Calculated properties

| Compound | Space group | Case | Functional | Cleavage energy [J/m^2] |
|---|---|---|---|---|
| BiSbS3 | Cm | two-dimensional crystal, 2-layer stack | PET-MAD-S 1.6+D3(BJ) (machine-learned potential) | 0.3 |